amorphous Si₄₆N₃₂C₂₆H₂₈ (SiCN:H, [H] = 21 at.%), reaction Si-H + HF → Si-F + H2 of one molecule with one Si-H bond, at one 1.47 Å bond picked for a low transition state, with the attacked Si bonded to 1 H, 2 N and 1 C, and the leaving H to 1 Si by PBE0-D3(BJ) on r2SCAN+rVV10 geometries (remark: the glass is a bond-switching model; this glass's gap and easiest reactions may be those of defects; the highest of 3 saddles; the H passes by way of another atom; a higher saddle may lie on the way) → calculated gap of the cell at Γ (at the transition state) 4.55 eV
ZrO₂ in the polar orthorhombic phase (space group Pca2_1, No. 29) with uncompensated V_O on 3.12% of O sites, (001) film at 0% biaxial strain, Zr32O62 cell, single domain, axis 1 the long one and 3 along the polarization as counted from fluorite by DFT (r2SCAN) (remark: not checked against measurements) → elastic constant C11 353 GPa, elastic constant C22 371 GPa, elastic constant C33 344 GPa, elastic constant C23 118 GPa, elastic constant C13 103 GPa, elastic constant C12 139 GPa
monoclinic ZrO₂ in P2₁/c, nearest-neighbor C_O–Hᵢ pair, charge +1, on the O site with 3 Zr at 2.05 to 2.16 Å by DFT (r2SCAN) → Bader charge of Zr (one atom 2.8 Å from the defect's centre) 2.63 e, Bader charge of O (one atom 2.9 Å from the defect's centre) -1.31 e, Bader charge of Zr (one atom 3.0 Å from the defect's centre) 2.66 e, Bader charge of O (one atom 3.0 Å from the defect's centre) -1.36 e, Bader charge of O (one atom 3.1 Å from the defect's centre) -1.34 e, Bader charge of Zr (one atom 3.2 Å from the defect's centre) 2.66 e
a-HfO₂ with a surface OH coverage of 6.7 per nm², reaction HfCp2Cl2 → HfC10H10Cl* + Cl* (HfCp2Cl2 = dichlorobis(cyclopentadienyl)hafnium), 1.19 nm² cell by ωB97M-V//r2SCAN+rVV10 (remark: not checked against measurements; one patch of a glass that a learned potential made) → reaction energy (from the separated reactants to the adsorbed products) -1.46 eV